First-principles data

formula & system & theory & remark & result \\
\hline
Ga-Zn-O in the amorphous phase (Ga:Zn at. ratio 2:1) & Ga atom (with a share of the trapped electrons; neighbours O at 1.86, 1.87 and 1.92 Å; nearest metal Ga at 2.43 Å; 1.75 Å from the defect) at an O vacancy (charge 0; the missing O was bonded to 2 Ga and 1 Zn; nearest metals Ga at 1.4 Å, Ga at 1.7 Å, Zn at 2.3 Å, Ga at 3.1 Å and Ga at 3.1 Å) & r2SCAN ΔSCF & not checked against measurements; a learned potential made the glass & Ga 2p binding energy relative to the average for gallium in the defect-free film -0.61 eV \\
Al2O3 on cation-terminated In0.5Ga0.5As(001) & Ga atom (bonded to 1 O at 1.83 Å and 2 As at 2.45 to 2.47 Å; 3.2 Å from the defect's centre; 0.6 Å into the In0.5Ga0.5As from the interface) at an O vacancy (charge +2; 0.8 Å into the amorphous Al2O3 from the interface) in a stack & r2SCAN ΔSCF on HSE06 geometries & atoms' shifts narrowly missed their lab check; one small model of the interface; the alloy is an ordered stand-in; atoms move off their sites & Ga 2p core-level shift relative to the same atom in the defect-free structure 0.42 eV \\
In-Ga-O in the amorphous phase (In:Ga at. ratio 1:5) & Ga atom (neighbours O at 1.81, 1.84, 1.85 and 1.88 Å; nearest metal Ga at 2.99 Å; 2.52 Å from the defect) at interstitial H (charge +1; as a hydroxyl; nearest metals Ga at 2.3 Å, Ga at 2.5 Å, Ga at 2.7 Å, In at 2.9 Å and In at 3.1 Å) & HSE06 ΔSCF on r2SCAN geometries & not checked against measurements; a learned potential made the glass; without the cell's charged background, about 0.2 eV higher per unit of positive charge & Ga 2p binding energy relative to the average for gallium in the defect-free film -0.05 eV \\
SiO$_{2}$ on InGaZnO$_{4}$ (both amorphous) & Ga atom (bonded to 5 O at 1.80 to 2.19 Å; 4.1 Å from the defect's centre; 0.9 Å into the amorphous InGaZnO4 from the interface) at C on O's site with added H (charge +7; 4.5 Å into the amorphous InGaZnO4 from the interface) in a stack & r2SCAN ΔSCF on HSE06 geometries & atoms' shifts narrowly missed their lab check; one small model of the interface; includes a wider rearrangement of the stack; an unsure alignment; atoms move off their sites & Ga 2p core-electron binding energy shift (ΔCEBE), zeroed at the interior average of the amorphous InGaZnO$_{4}$ film without the defect 1.62 eV \\